{"formula": "cementite-type Pd3P", "xc": "PBEsol, harmonic", "lowest non-acoustic phonon frequency at Γ using the PBEsol functional (negative values denote imaginary modes) [cm^-1]": 30, "ω_max(Γ) (PBEsol, no NAC) [cm^-1]": 418, "lowest phonon frequency at cell-doubling q-points (PBEsol, negative if imaginary) [cm^-1]": 34, "most negative imaginary-mode wavenumber calculated with the PBEsol functional (0 if none) [cm^-1]": 0, "maximum phonon frequency (PBEsol) [cm^-1]": 418, "PBEsol mean phonon frequency ⟨ω⟩ [cm^-1]": 174}